Q: What does r2SCAN+rVV10 give for MoCl5 adsorbed on a full inhibitor layer of imidazole (bound by imidazole → C3H3N2* + ½ H2; 6.1 per nm²), less one molecule per cell, on clean (110) surface of tungsten (simulation cell cross-section 1.48 nm²) (remark: not checked against measurements; the adsorbed precursor is ionized, so this holds only at about one per cell; the inhibitors move aside, over an unknown barrier)?
A: The adsorption energy of the intact molecule, negative when bound is -4.12 eV.

Q: What does RPBE//r2SCAN+rVV10 give for the reaction C4H10O3P* + H2O → BuPO3H2 + OH* at a full inhibitor layer of butylphosphonic acid (bound by BuPO3H2 → PC4H10O3* + ½ H2; 5.6 per nm²) on bare TiN(100) slab (simulation cell cross-section 1.78 nm²) (remark: r2SCAN+rVV10 missed its lab check on layers' densities and losses)?
A: The reaction energy before product desorption, relative to the separated reactants is 1.89 eV, the reaction energy from the separated reactants to the separated products is -1.01 eV and the reaction energy for desorption of the gaseous product is -2.90 eV.

Task: estimate the transition-state theory on r2SCAN+rVV10 result for the reaction O-[C3H9Si]* + Ru(EtCp)2 → O-Ru(EtCp)* + [C3H9Si]EtCp (Ru(EtCp)2 = bis(ethylcyclopentadienyl)ruthenium) at a full inhibitor layer of (dimethylamino)trimethylsilane (bound by SiMe3(NMe2) + H* → SiC3H9* + C2H7N; 3.1 per nm²) on hydroxylated m-HfO2(-111) (2.3 terminal OH/nm², 2.3 bridging OH/nm²) (1.31 nm² slab cell, gas phase at 10 Pa) (remark: not checked against measurements; crowded by its periodic images; from a constrained structure, not a true saddle; with estimated vibrations).
Answer: activation energy for reaction out of the adsorbed state from the Arrhenius equation at 250 °C 5.91 eV, log10(A / s⁻¹) for the reaction from the adsorbed state at 250 °C 13.2 and base-10 logarithm of the unimolecular rate constant from the adsorbed state in s⁻¹ at 250 °C -43.7

Q: What does transition-state theory on rev-vdW-DF2//r2SCAN+rVV10 give for the reaction Ru(EtCp)2 → C14H17Ru* + H* (by C-H scission; Ru(EtCp)2 = bis(ethylcyclopentadienyl)ruthenium) on clean (100) surface of copper (1.01 nm² slab cell, gas phase at 10 Pa) (remark: this method missed its lab check on sticking probabilities; crowded by its periodic images)?
A: The activation energy for reaction out of the adsorbed state from the Arrhenius equation at 250 °C is 0.98 eV and the base-10 logarithm of the unimolecular rate constant from the adsorbed state in s⁻¹ at 250 °C is 3.1.

Q: What does transition-state theory on optB88-vdW//r2SCAN+rVV10 give for the reaction Ru(EtCp)2 → C14H17Ru* + H* (by C-H scission, and then H2O leaves to the gas; Ru(EtCp)2 = bis(ethylcyclopentadienyl)ruthenium) at a full inhibitor layer of (dimethylamino)trimethylsilane (bound by SiMe3(NMe2) + H* → SiC3H9* + C2H7N; 2.8 per nm²) on OH-terminated wz-CoO(0001), 5.7 bridge-bonded OH per nm², a model for cobalt's native oxide (1.40 nm² slab cell, gas phase at 10 Pa) (remark: not checked against measurements; from a constrained structure, not a true saddle; the highest top is that of the by-product's leaving; the true top may be higher; this method nearly closes the oxide's gap; with estimated vibrations)?
A: The log10(net TOF / s⁻¹) at 150 °C, without competing reactions is -26.1, the log10(net TOF / s⁻¹) at 250 °C, without competing reactions is -21.3 and the log10(net TOF / s⁻¹) at 350 °C, without competing reactions is -18.1.

Task: estimate the r2SCAN+rVV10 result for the reaction [C8H11O2Si]* + Mo(CO)6 → [C8H11O2Si]Mo(CO)5* + CO at a full inhibitor layer of trimethoxy(phenyl)silane (bound by SiPh(OMe)3 + H* → SiC8H11O2* + CH4O; 1.8 per nm²) on amorphous Al2O3 with 7.2 OH per nm² (1.11 nm² cell) (remark: one patch of a glass that a learned potential made; the slab has a lower form).
Answer: net Bader charge of the reacting O atom at the TS -1.40 e, net Bader charge of the reacting Mo atom at the TS 1.44 e and net Bader charge of the reacting C atom at the TS 1.13 e

Task: estimate the transition-state theory on rev-vdW-DF2//r2SCAN+rVV10 result for the reaction O-[C6H11]* + Ru(EtCp)2 → O-Ru(EtCp)* + [C6H11]EtCp (Ru(EtCp)2 = bis(ethylcyclopentadienyl)ruthenium) at a full inhibitor layer of 3-hexyne (bound by hexyne + H* → C6H11*; 2.8 per nm²), less one molecule per cell, on Cu2O(100) with 5.6 bridging OH/nm² (model of native copper oxide) (1.43 nm² slab cell, gas phase at 10 Pa) (remark: not checked against measurements; from a constrained structure, not a true saddle; with estimated vibrations).
Answer: log10(net TOF / s⁻¹) at 150 °C, without competing reactions -36.5, log10(net TOF / s⁻¹) at 250 °C, without competing reactions -29.7 and log10(net TOF / s⁻¹) at 350 °C, without competing reactions -25.1

Q: What does r2SCAN+rVV10 give for bis(hexafluoroacetylacetonato)copper adsorbed on methylated a-SiO2 representing SiOCH, with surface densities of 2.8 nm⁻² for Si-CH3 and 1.4 nm⁻² for OH (simulation cell cross-section 2.90 nm²) (remark: one patch of a glass that a learned potential made; the slab may have a lower form)?
A: The shortest distance from the molecule's O to the surface's H is 2.10 angstrom and the net Bader charge of the adsorbed molecule is -0.05 e.

Q: What does HSE06-D3(BJ)//r2SCAN+rVV10 give for the reaction O-[C3H9Si]* + MoCl5 → O-MoCl4* + [C3H9Si]Cl at a full inhibitor layer of (dimethylamino)trimethylsilane (bound by SiMe3(NMe2) + H* → SiC3H9* + C2H7N; 3.4 per nm²), less one molecule per cell, on OH- and H-passivated Si(100)-(2×1) with one of each on every dimer and the OH groups lined up on a single side of the row (simulation cell cross-section 1.18 nm²) (remark: not checked against measurements; an electron may have moved between the precursor and the surface; an unconfirmed saddle; its electronic state is in doubt)?
A: The activation barrier relative to the adsorbed state is 2.20 eV.

Task: estimate the rev-vdW-DF2//r2SCAN+rVV10 result for (cyclopentadienyl)indium adsorbed on a full inhibitor layer of butanethiol (bound by BuSH → C4H9S* + ½ H2; 5.9 per nm²) on clean (110) surface of molybdenum (simulation cell cross-section 1.54 nm²) (remark: not checked against measurements).
Answer: adsorption energy of the intact molecule, negative when bound -0.25 eV

Task: estimate the r2SCAN+rVV10 result for tricarbonyl(1,3-cyclohexadiene)ruthenium adsorbed on disordered RuO2 layer on Ru(0001), with 3.8 OH per nm² (a model of ruthenium's native oxide) (simulation cell cross-section 1.57 nm²) (remark: not checked against measurements; a lower, reacted state exists; one patch of a glass that a learned potential made).
Answer: adsorption energy of the intact molecule, negative when bound -1.05 eV

Q: What does r2SCAN+rVV10 give for the reaction C6H17N2Si* + H2O → SiMe2(NMe2)2 + OH* at a full inhibitor layer of bis(dimethylamino)dimethylsilane (bound by SiMe2(NMe2)2 → SiC6H17N2* + ½ H2; 1.2 per nm²) on bare Pt(111) (1.67 nm² cell)?
A: The net Bader charge of the reacting C atom at the TS is -1.03 e, the net Bader charge of the reacting O atom at the TS is -1.05 e and the net Bader charge of the reacting H atom at the TS is 0.36 e.

Q: What does transition-state theory on rev-vdW-DF2//r2SCAN+rVV10 (no better than guessing on published processes) give for the initial uptake of bis(cyclopentadienyl)dimethylhafnium with no inhibitor on clean Cu(111) compared with amorphous TiO2 with an OH density of 4.1 nm⁻² (p_precursor = 10 Pa) (remark: this method missed its lab check on sticking probabilities; first steps on ideal surfaces, not a film's selectivity; one patch of a glass that a learned potential made; the limits are for a further step that takes 1 s or no time; this approach missed its lab check on selectivity; uptake on Cu(111) may be too high)?
A: The lower limit of the common logarithm of the Cu(111)-to-TiO2 uptake-rate ratio at 150 °C is -10.5, the lower limit of the common logarithm of the Cu(111)-to-TiO2 uptake-rate ratio at 250 °C is -8.8, the lower limit of the common logarithm of the Cu(111)-to-TiO2 uptake-rate ratio at 350 °C is -7.2, the upper estimate of log10 of the uptake rate on Cu(111) relative to TiO2 at 150 °C is -6.8 and the upper estimate of log10 of the uptake rate on Cu(111) relative to TiO2 at 250 °C is -6.0.

Task: estimate the HSE06-D3(BJ)//r2SCAN+rVV10 result for the reaction Mo(CO)6 → MoC6O6(NH2)* (in which the surface's Si-N bond parts, with what it took from the surface in brackets) at a full inhibitor layer of octylphosphonic acid (bound by OctPO3H2 + NH2* → PC8H18O3* + NH3; 4.3 per nm²), less one molecule per cell, on amorphous Si3N4, surface groups: 4.3 NH2/nm² + 4.3 NH/nm² (simulation cell cross-section 1.16 nm²) (remark: not checked against measurements; from a constrained structure, not a true saddle; its edge-sharing tetrahedra may be unusually reactive; one patch of a glass that a learned potential made; the reference layer relaxed to a lower form; the slab has a lower form).
Answer: ETS relative to the separated reactants 4.00 eV, activation barrier relative to the adsorbed state 4.53 eV and increase in TS energy caused by the inhibitor, relative to the uninhibited surface, each at its best site 3.12 eV

Q: What does r2SCAN+rVV10 give for tetrakis(dimethylamido)hafnium adsorbed on a full inhibitor layer of (dimethylamino)trimethylsilane (bound by SiMe3(NMe2) + H* → SiC3H9* + C2H7N; 2.3 per nm²) on hydroxylated rutile SnO2(110) with terminal and bridging OH at 4.7 and 4.7 per nm² respectively (simulation cell cross-section 1.29 nm²) (remark: sensitive to the slab's thickness)?
A: The d(Hf_mol···H_inh), shortest is 3.00 angstrom, the height of the precursor Hf atom above the topmost heavy atom of the undisturbed layer is 3.8 angstrom and the net Bader charge of the adsorbed molecule is 0.10 e.

Q: What does transition-state theory on rev-vdW-DF2//r2SCAN+rVV10 give for tricarbonyl(trimethylenemethane)ruthenium adsorbed on a full inhibitor layer of octylphosphonic acid (bound by OctPO3H2 → PC8H18O3* + ½ H2; 5.7 per nm²), less one molecule per cell, on clean (0001) surface of ruthenium (1.57 nm² slab cell, gas phase at 10 Pa) (remark: not checked against measurements; the reference layer relaxed to a lower form; with estimated vibrations)?
A: The log₁₀ of the equilibrium fractional surface coverage of the undissociated molecule at 250 °C, reactions excluded is -9.2.

Task: estimate the transition-state theory on r2SCAN+rVV10 result for the reaction RuCp2 → C10H9Ru* + H* (by C-H scission, and then H2O leaves to the gas, taking the surface's OH with it; RuCp2 = bis(cyclopentadienyl)ruthenium) on a-MoO3 surface (4.1 OH nm⁻²) representing the native oxide of molybdenum (1.46 nm² slab cell, gas phase at 10 Pa) (remark: this method missed its lab check on sticking probabilities; a lower path may exist; a spin crossing wasn't calculated; a structure isn't fully relaxed; from a constrained structure, not a true saddle; its electronic state is in doubt; one patch of a glass that a learned potential made; the path was followed in a higher electronic state; with estimated vibrations).
Answer: common logarithm of the rate coefficient for the reverse process (per second) at 250 °C -1.7 and lg of the reactive collision probability at the surface at 250 °C -8.5

Q: What does r2SCAN+rVV10 give for the reaction Ge-H* + SiH3Cl → Ge-SiH3* + HCl on Si0.5Ge0.5(100)-(2×1), with one H on each dimer atom (1.22 nm² cell) (remark: one random arrangement of the alloy)?
A: The Si–Ge bond length of the newly formed bond in the product is 2.37 angstrom.

Q: What does r2SCAN+rVV10 give for the reaction MoO2Br* + H2 → MoHOBr(OH)* on AlN(0001), with NH2 on three in four of the top Al atoms and NH3 on the rest, carrying the product of N-H* + MoO2Br2 → N-MoO2Br* + HBr (1.00 nm² cell) (remark: the polar slab has an unscreened field; the precursor's own reaction is doubtful; the reference surface relaxed to a lower form)?
A: The dTS(H–O) of the bond formed in the reaction is 1.22 angstrom, the dTS(Mo–H) of the bond formed in the reaction is 1.97 angstrom, the interatomic H–H distance at the TS for a bond that breaks is 1.07 angstrom and the lower bound on the saddle-point imaginary frequency is 1409 cm^-1.

Q: What does transition-state theory on rev-vdW-DF2//r2SCAN+rVV10 give for the reaction O-[C3H9Si]* + MoO2Cl2 → O-MoO2Cl* + [C3H9Si]Cl at a full inhibitor layer of (dimethylamino)trimethylsilane (bound by SiMe3(NMe2) + H* → SiC3H9* + C2H7N; 3.0 per nm²) on hydroxylated monoclinic ZrO2(-111) facet bearing 4.5 bridging OH groups per square nanometer (1.33 nm² slab cell, gas phase at 10 Pa) (remark: not checked against measurements; from a constrained structure, not a true saddle; the top may be a constrained point on the way into the layer; with estimated vibrations)?
A: The base-10 logarithm of the unimolecular rate constant from the adsorbed state in s⁻¹ at 400 °C is 2.4 and the lg of the reactive collision probability at the surface at 400 °C is -13.3.

Task: estimate the optB88-vdW//r2SCAN+rVV10 result for the reaction Ru(acac)2(CO)* + H2 → RuH(acac)(CO)* + Hacac on amorphous TiO2 with 4.1 OH per nm², carrying the product of Ru(acac)2(CO)2 → Ru(acac)2(CO)* + CO (simulation cell cross-section 1.46 nm²) (remark: not checked against measurements; one patch of a glass that a learned potential made).
Answer: activation barrier relative to the adsorbed state 0.99 eV, ETS relative to the separated reactants 0.89 eV, reaction energy before product desorption, relative to the separated reactants 0.84 eV, reaction energy from the separated reactants to the separated products 1.43 eV and reaction energy for desorption of the gaseous product 0.59 eV

Task: estimate the transition-state theory on optB88-vdW//r2SCAN+rVV10 result for the reaction HfCl4 → HfCl3* + Cl* at a full inhibitor layer of aniline (bound by aniline → C6H6N* + ½ H2; 2.4 per nm²) on clean (110) surface of tantalum (1.23 nm² slab cell, gas phase at 10 Pa) (remark: not checked against measurements; an unconfirmed saddle; with estimated vibrations).
Answer: activation energy for reaction out of the adsorbed state from the Arrhenius equation at 250 °C 0.70 eV, base-10 logarithm of the unimolecular rate constant from the adsorbed state in s⁻¹ at 250 °C 6.3, common logarithm of the rate coefficient for the reverse process (per second) at 250 °C 8.2 and log10 of the site-normalised forward rate (s⁻¹) at 250 °C, reverse step neglected 0.7